Calculations on Sn on In's site in zinc-blende InP (F-43m) (charge +1, no free-carrier scattering, 1e20 defects/cm³) with r2SCAN + T-matrix and Boltzmann transport (remark: this method missed its lab check on dopants that give free carriers; the defect's scattering is probably a little low) yield a decrease in the lattice contribution to the thermal conductivity at 300 K of 18 % and an extra thermal resistivity at T = 300 K of 3.4 m K/kW.
With r2SCAN+rVV10, we obtain for the ligand transfer F* + AlCl(CH3)2 → CH3* + AlFCl(CH3), which hands CH3 to a top Al atom (originally bonded to 4 F and 2 O) on amorphous AlOF (1.39 nm² cell) (remark: one site of one small amorphous model; the starting site has a lower form) a d(C–Al) of the new bond in the product of 1.93 Å.
Calculations on an N atom (in NH2; bonded to 2 H, and to 2 Ir of the surface; one of 2 alike) of the adsorbed product of the step N2H4 → NH2* + NH2* (N2H4 dissociates at its N-N bond) on clean Ir(111) (coverage = 0.98/nm2) with r2SCAN on r2SCAN+rVV10 geometries (remark: the product may have lower forms) yield a ground-state Bader charge of N of -1.09 e, a Bader charge of N with the core hole (hole charge included) of -1.18 e and a ΔN_Bader of the adsorbate (core-hole state minus ground state, overestimates charge transfer) of 0.71.
With HSE06 on r2SCAN geometries, we obtain for an O atom (bonded to 1 In, 1 Ga and 1 Zn at 1.80 to 2.08 Å) in amorphous phase of In-Ga-Zn-O with 2:2:1 cation stoichiometry (melt-quench model no. 4, without defects) (remark: such values missed their lab check; a learned potential made the glass) a ¹⁷O C_Q of 4.97 MHz.
With rev-vdW-DF2//r2SCAN+rVV10, we obtain for MoO2Cl2 adsorbed on a full inhibitor layer of (dimethylamino)trimethylsilane (bound by SiMe3(NMe2) → SiC3H9* + C2H6N*; 0.7 per nm²) on dried a-SiO₂ with strained, exposed Si sites and 1.4 free OH/nm² (surface cell area 1.45 nm²) (remark: not checked against measurements; one patch of a glass that a learned potential made; the slab has a lower form) an energy change on adsorption of the intact molecule (negative if bound) of -0.75 eV.
Calculations on Ta on the Zn site in ZnInGaO₄ (indium gallium zinc oxide) (R3m) (orientationally averaged, ordered configuration, +3 charge state, without scattering by free carriers) with r2SCAN + T-matrix and Boltzmann transport (remark: this method missed its lab check on dopants that give free carriers; the defect's scattering is probably a little low; the real, disordered material conducts heat much less well) yield a lattice heat conductivity for 1 × 10¹⁷ defects per cubic centimetre at 300 K of 24.7 W/(m K), a phonon heat conductivity for 1 × 10¹⁸ defects per cubic centimetre at 300 K of 24.5 W/(m K), a lattice thermal conductivity at 300 K for a defect concentration of 1 × 10¹⁹ cm⁻³ of 22.8 W/(m K), a lattice thermal conductivity at 300 K for a defect concentration of 1 × 10²⁰ cm⁻³ of 16.5 W/(m K) and a κL at 300 K with 1 × 10²¹ defects/cm³ of 8.31 W/(m K).
With r2SCAN+rVV10, we obtain for the reaction Si-C + H2 → Si-H + H-C of one molecule with one Si-C bond in amorphous SiOCN containing 11 atomic percent hydrogen (modeled as Si₄₀O₄₀N₁₈C₁₀H₁₄) (at one 1.93 Å bond picked as typical, with the attacked Si bonded to 1 O, 1 N and 2 C, and the leaving C to 4 Si at angles of 102°, 107° and 113° to the bond, before the molecule comes) (remark: the glass is a bond-switching model) a Bader charge on the attacked Si atom of 2.89 e and a Bader charge of the leaving carbon of -2.77 e.
Calculations on AlEt3 adsorbed on bare Cu2O(111) (associative (non-dissociative) adsorption at 0.81 nm⁻²) with ωB97M-V//r2SCAN+rVV10 (remark: not checked against measurements; distant slab atoms move, so it may depend on the cell's size; counts from the monomer, though the vapour can be largely dimers; the surface is metastable, as it has a lower form; at best metastable, as a reacted form is lower in r2SCAN+rVV10) yield an E_ads (negative for stable adsorption) of -3.30 eV.
Calculations on Hacac adsorbed on Sc/Si-terminated ScSi(010) (axes c < a < b) (Hacac: acetylacetone (enol)) with r2SCAN+rVV10//rev-vdW-DF2 (remark: the same calculation in rev-vdW-DF2 missed its lab check; the program warned about an electronic state) yield an adsorption energy (negative values indicate binding) of -2.92 eV and an E_form (ref. CH₄(g), H₂O(g), H₂(g)) of 3.10 eV.
Calculations on the reaction AsH3(g) → AsH2* + H* (dissociative adsorption) at the two atoms of one dimer (bare Si and bare Si) on clean Si(001)-2x1, one subsurface Ga just under the site (2.36 nm² supercell) with HSE06-D3(BJ)//r2SCAN+rVV10 (remark: r2SCAN+rVV10 missed its lab check on barriers) yield an ETS relative to separated reactants of -0.50 eV and a reverse barrier of 2.02 eV.
Calculations on O interstitial migration in Co (cobalt) (Fm3̄m) (ferromagnetic, 1 bar O₂, assuming a dilute solution and no compound formation) with PBEsol + harmonic transition-state theory on rescaled RPBE geometries and vibrations (remark: the same calculation in RPBE missed its lab check on diffusivities) yield a common logarithm of the permeability coefficient in atoms per metre per second at 800 °C of 14.6.
Calculations on an O atom (bonded to 2 In and 1 Ga; 1.62 Å from the defect) at interstitial H (charge -1; as a hydroxyl; nearest metals In at 2.4 Å, In at 2.5 Å, In at 2.6 Å, Ga at 2.9 Å and In at 2.9 Å) in a-InGaO (In:Ga = 3:1) with r2SCAN (remark: such values missed their lab check; a learned potential made the glass; it may ionize in a larger cell; metals trap two of the electrons, and in HSE06 such forms are almost never as stable as charge +1) yield a ¹⁷O C_Q of 3.90 MHz and a ηQ of 0.29.